Simulation summary

With DFT (PBEsol), we obtain for In4TlCl2Br3 (No. 12) a θD from elastic constants of 115.6 K.
Calculations on Mg3Hg3S5Te (No. 156) (on the lattice of Cd3Mg3S5Te) with MACE-MPA-0 (machine-learned potential) (remark: without LO-TO splitting) yield a highest-frequency Γ mode without LO–TO splitting of 359 cm^-1.